| Formula | Functional | Remark | Result |
|---|---|---|---|
| diffusion of Cu along the fcc Ir Σ5 (310)[001] symmetric tilt GB | r²SCAN | this method missed its lab check | activation energy including any defect formation (along [001]) 2.33 eV; activation energy including any defect formation (along [1-30]) 2.27 eV; activation energy in the easiest direction minus the bulk's -1.75 eV; activation energy in the easiest direction minus the bulk's, plus the segregation energy -2.00 eV |
| W diffusion along the Σ3(111)[1-10] symmetric tilt GB in bcc Mo | PBEsol | the same calculation in r2SCAN missed its lab check | activation energy including any defect formation (along [1-10]) 2.42 eV; activation energy including any defect formation (along [11-2]) 2.42 eV; activation energy in the easiest direction minus the bulk's -2.05 eV; activation energy in the easiest direction minus the bulk's, plus the segregation energy -2.05 eV |